We ran hybrid DFT (HSE06) on triclinic In5AlP3As3 (P1, #1) and found that its theoretical width of the largest electronic gap close to EF is 1.271 eV and its theoretical ε(lowest unoccupied) − ε(highest occupied) is 1.271 eV.
We ran DFT (r2SCAN) on a neutral Cu vacancy in Pd7Cu (Fm-3m) (32-atom cell, Pd-rich) (remark: doubtful) and found that its energy of formation is 1.04 eV.
We ran DFT (r2SCAN) on tetragonal Ti4MnIr (P4/mmm, #123) and found that its magnetic moment is 0.18 μB per atom.
When Bi replacing Te (Bi_Te) (4-fold site) in hexagonal K6InTe4Cl (P63mc, #186) (1-in-16 replacement) is calculated with hybrid DFT (HSE06), the theoretical width of the largest electronic gap close to EF is 1.203 eV, the theoretical ε(lowest unoccupied) − ε(highest occupied) is 0.865 eV, the net magnetic moment of the simulation cell (spin only) is 1 Bohr magnetons and the highest spin magnetic moment among all atomic sites is 0.362 Bohr magnetons.
When Cr replacing Mo (Cr_Mo) (site 1 of 2) in δ-MoN (P63mc, #186) (1-in-16 replacement) is calculated with hybrid DFT (HSE06), the ΔE_sub is 0.94 eV.
We ran vdW-DF2 on a sheet of Pt3NiO8 (R-3m) (2 layers) and found that its ionization energy is 7.62 eV.
When a (110) slab of cubic Ba2LaRhO6 (Fm-3m, #225) (9.0 Å thick film) is calculated with DFT (r2SCAN), the ⟨dNN⟩ is 2.157 Å, the slab thickness between the outermost nuclei is 8.401 Å and the minimum interatomic distance is 1.842 Å.
We ran DFT (r2SCAN) on tetragonal Zr4GaSi (P4/mcc, #124) and found that its mean atomic volume is 19.9 A^3/atom.
We ran sX-LDA on triclinic AgZnPS3O (P1, #1) and found that its theoretical bandgap energy is 3.27 eV.
We ran DFT-PBEsol on a (11-20) film of PdAgSn2 (around 10 angstroms thick, outermost tin swapped out for antimony) and found that its ⟨dNN⟩ is 2.685 Å, its thickness between the outermost atoms is 8.431 Å and its distance from a substituted site to the nearest host atom in the film is 2.638 Å.
When a (100) slab of tetragonal ZrRhCuSi2 (I-4m2, #119) (7.5 Å thick film) is calculated with HISS (remark: doubtful: it includes the strain energy of another functional's geometry), the surface energy σ is 2.34 J/m².
When a (100) film of Co3Ga (slab thickness of about 7 Å) is calculated with v2-sregTM, the workfunction is 4.60 eV.